DFT results

Ge$_{2}$S$_{2}$SnTe (P3m1) was studied in DFT (PBEsol) (remark: doubtful: it relaxed to a cell whose proportions differ from the given one's by over 8%; without LO-TO splitting), where its highest phonon wavenumber at q = 0 (without LO–TO splitting) equals 241 1/cm.
HKRb$_{2}$Te (P4/mmm) (+1% uniaxial deformation along [100]) was studied in DFT (r2SCAN), where its static relative permittivity equals 12.
AuCu$_{4}$ (I4/m) was studied in DFT (PBEsol), where its average volume per atom equals 13 Å3/atom.
Within hybrid DFT (HSE06), Al$_{4}$As$_{3}$BSb$_{2}$ (Cm) is found to have an electron effective mass m* of 0.29 mₑ.